Calculations on the Si hop via Si0–Si2+–O at the (001) Si/SiO2 interface (model A, entry 38, d_Si–Si = 2.34 Å, θ_Si–O–Si = 143°) with PET-MAD (a learned potential) yield a formation energy relative to the atom in crystalline Si of 4.05 eV and an energy change in the hop of 0.471 eV.